Simulation summary

| Formula | Case | Method | Remark | Initial-state O 1s binding-energy shift (relative to its element's mean in the defect-free film) [eV] | Initial-state O 1s binding-energy shift (relative to the same atom without the defect) [eV] |
|---|---|---|---|---|---|
| amorphous InGaZnO4 (cooled at 270 K/ps) | O atom (bonded to 1 Ga and 2 Zn; to 1 Ga and 3 Zn without the defect; 1.86 Å from the defect) at interstitial H (charge +1; as a hydroxyl; nearest metals Zn at 2.2 Å, Ga at 2.4 Å, Zn at 2.6 Å, Zn at 2.7 Å and In at 2.7 Å) | r2SCAN | not checked against measurements; a learned potential made the glass; without the cell's charged background, about 0.2 eV higher per unit of positive charge; with the core hole its sign may differ | -0.48 | 0.20 |